Compound  Space group  System  Functional  Remark  Surface energy [J/m2]
CaMgGe  Pnma  (001) surface, 16.6 Å film  LDA  doubtful: it includes the strain energy of another functional's geometry  0.96
Sn2CuAu2Ni  Immm, orthorhombic  (010) facet, 8.3 Å slab  SevenNet-l3i5 (machine-learned potential)  -  0.67
AgY3Mg2  P4/mmm, tetragonal  (110) facet, 7.8 Å slab  BLYP  doubtful: it includes the strain energy of another functional's geometry  0.84
CaY8  I4/mmm  (110) surface, 22.6 Å film  PET-MAD-S 1.6 (machine-learned potential)  -  1.12
Sn2Pd2La  C2/m, monoclinic  (010) facet, 10.2 Å slab  HSE06  doubtful: it includes the strain energy of another functional's geometry  1.17
AlAgSr2  P21/m, monoclinic  (010) facet, 4.7 Å slab  HSE06  doubtful: it includes the strain energy of another functional's geometry  0.58
ZnLi2GeO4  Pmn21, orthorhombic  (110) facet, 8.2 Å slab  r²SCAN+rVV10  -  0.97
CaZnTeO5  C2/c  (110) surface, 10.1 Å film  r2SCAN  -  0.79
BiSc2Se  R-3m, rhombohedral  (10-10) facet, 6.9 Å slab  r²SCAN+D3(BJ)  doubtful: it includes the strain energy of another functional's geometry  0.93
NiHf2AsP  P63/mmc, hexagonal  (10-10) facet, 13.0 Å slab  HISS  doubtful: it includes the strain energy of another functional's geometry  2.10
PtRhMnMg  F-43m, cubic  (110) facet, 4.3 Å slab  MACE-MPA-0 (machine-learned potential)  -  1.43
GaFeZr4  P4/mcc, tetragonal  (110) facet, 13.7 Å slab  PBEsol  -  1.68
V2TaGe6  C222, orthorhombic  (001) facet, 19.8 Å slab  r2SCAN  -  1.42
Mo2Ta3  I4/mmm, tetragonal  (110) facet, 4.5 Å slab  PET-MAD-S 1.6 (machine-learned potential)  -  2.81
AuPd2Ba  R-3m, rhombohedral  (10-10) facet, 6.7 Å slab  optB88-vdW  doubtful: it includes the strain energy of another functional's geometry  1.12
Al3CuNi2  P4/mmm, tetragonal  (110) facet, 4.1 Å slab  r2SCAN  -  1.60
PbCO2Cl  C2/m  (110) surface, 16.6 Å film  BLYP  doubtful: it includes the strain energy of another functional's geometry  0.05
ZnRh5Mo4  P4/mmm, tetragonal  (101) facet, 8.1 Å slab  HSE06  doubtful: it includes the strain energy of another functional's geometry  2.88
CoTi5  P63/mmc, hexagonal  (10-10) facet, 4.7 Å slab  r2SCAN  -  1.84
RuCr3  P4/mmm, tetragonal  (110) facet, 6.0 Å slab  r2SCAN  doubtful  2.39
Y4AsTe3  I4/mmm, tetragonal  (100) facet, 12.0 Å slab  rev-vdW-DF2  doubtful: it includes the strain energy of another functional's geometry  0.57
Ca2SrTe3  Immm, orthorhombic  (010) facet, 9.6 Å slab  r²SCAN+D3(BJ)-ATM  -  0.43
Sn2Ca  R-3m, rhombohedral  (11-20) facet, 11.1 Å slab  r2SCAN  -  0.83
AlRu4Ta2Ti  P4/mmm, tetragonal  (110) facet, 6.6 Å slab  HSE06  doubtful: it includes the strain energy of another functional's geometry  2.68
In2SeS  Pmn21, orthorhombic  (110) facet, 7.6 Å slab  PBEsol  -  0.25
La5BaSb6  C2/m, monoclinic  (010) facet, 6.9 Å slab  PBEsol  -  1.06
Rh2Ta  Cmcm, orthorhombic  (001) facet, 9.7 Å slab  r²SCAN+SOC  doubtful: it includes the strain energy of another functional's geometry  2.67
NiRu  P3m1, trigonal  (11-20) facet, 5.2 Å slab  HSEsol  doubtful: it includes the strain energy of another functional's geometry  2.34
Tl2CaBr4  C2/m, monoclinic  (001) facet, 15.8 Å slab  GAM  doubtful: it includes the strain energy of another functional's geometry  0.09
SnCd4Se5  I4/mmm, tetragonal  (100) facet, 6.0 Å slab  PET-MAD-S 1.6 (machine-learned potential)  -  0.63
HgNaF3  R3c, rhombohedral  (11-20) facet, 8.8 Å slab  LDA  doubtful: it includes the strain energy of another functional's geometry  0.45
Co2Cu2In3Sb3  P3m1, trigonal  (11-20) facet, 6.2 Å slab  LDA  doubtful: it includes the strain energy of another functional's geometry  0.93